First-principles data

r²SCAN run on HfCaO (space group #59) finished: theoretical bandgap = 0.00 eV
r2SCAN+rVV10 run on C5H4 (space group #121), (310) slab finished: surface formation energy = 0.19 J/m²
r2SCAN+rVV10 run on Ga3P4 (space group #36) finished: volume = 19.7 Å3/atom
PET-MAD, harmonic, on a structure that the potential relaxed and DFT didn't run on ZrGe2N4 (space group #6) finished: MLIP-predicted lowest ω_opt(Γ) (< 0 if imaginary) = 33 cm-1, highest Γ-point phonon frequency without LO-TO splitting (machine-learning potential) = 896 cm-1, lowest cell-doubling zone-boundary phonon frequency (MLIP, imaginary modes shown as negative) = 17 cm-1, MLIP minimum phonon frequency ω_min (negative if imaginary, otherwise 0) = 0 cm-1, upper limit of the phonon spectrum predicted by an ML potential = 913 cm-1, first moment of the normalised phonon DOS from a machine-learned potential = 433 cm-1
HSE run on VGaF3 (space group #74) finished: average altermagnetic spin splitting (HSE06) = 0.006 eV
r2SCAN+D4 run on TeSe2 (space group #164) finished: bulk modulus K = 28 GPa
r²SCAN run on ThMn12-type Fe12Y (space group #139) finished: net magnetization = 2.35 μB per atom
r2SCAN+rVV10 run on PtLaPO (space group #139) finished: net magnetization = 0.00 μB per atom